Computed values

Q: What does HSE06 hybrid DFT give for N on O's site near the interface of amorphous HfO2 on amorphous InGaZn4O7 (5.5 Å into the amorphous HfO2 from interface 2, at a site bonded to 4 Hf) (remark: one site in one model; one charge is only metastable; includes a wider rearrangement of the stack; not converged with the cell's size; this method missed its lab check; includes rebonding)?
A: The E − E_V of amorphous InGaZn4O7 for the vertical +1 → +2 transition is 0.30 eV, the structural relaxation energy after vertical charging, q = +1 to q = +2 is 2.21 eV and the mass-weighted structural difference between the equilibrium geometries in charge states +2 and +1 is 32.8 amu^½ Å.